First-principles data

## half-Heusler TiRhSb [F-43m]
HSE06 results
calculated least direct gap: 2.38 eV

## Li4Mn3Cr(PO4)4 [Pm]
HSE06 results
calculated least direct gap: 3.75 eV
density: 3.44 g/cm³
energy above competing phases: 9 meV/atom